Computed values

Heusler Co2FeGe [Fm-3m] | r²SCAN | density of states within about 0.2 eV of the Fermi level: 0.154 states/eV per atom | mean Fermi velocity: 9.837 10⁵ m/s | spin polarisation near the Fermi level: 96.78 % | shear modulus (Hill average): 102.2 GPa | Young's modulus (Hill average): 264.0 GPa | elastic constant C11: 299.4 GPa